AlN (aluminium nitride) in Fm-3m, P = 15 GPa / r2SCAN / unit-cell edge length a 3.969 Å / ρ 4.356 g/cm³ / average nearest-neighbor distance ⟨dNN⟩ 1.984 Å / distance from aluminum to the closest atom in its first coordination shell 1.984 Å / longest Al bond length in the first coordination shell 1.984 Å / ΔV/V0 -4.779 % [experimental value: AlN (hexagonal, P63mc) at ambient pressure: density 3.255 g/cm³ (298 K); AlN (rock-salt (B1), Fm-3m) at ambient pressure: a = 4.045 Å (X-ray powder diffraction)]